Compound	System	Method	Remark	log10[Dd (cm²/s)] across [010] at T = 300 °C	log10 of the surface mass-transport diffusivity δD (cm³/s) at 100 °C across [010], stoichiometric crystal	log10 of the surface mass-transport diffusivity δD (cm³/s) at 300 °C across [010], stoichiometric crystal	log10 of the surface mass-transport diffusivity δD (cm³/s) at 400 °C across [010], stoichiometric crystal
the W adatom on Si/W-terminated C11b WSi2(103)	ideal cut	RPBE + transition-state theory with r²SCAN vibrations	the same calculation in r2SCAN missed its lab check on pure metals' adatoms; its lowest form is W on Si's site plus Si adatom; a lower path may exist; may not be converged with the cell's size; this ideal face wouldn't be stable in equilibrium	-15.4	-50.6	-35.7	-31.6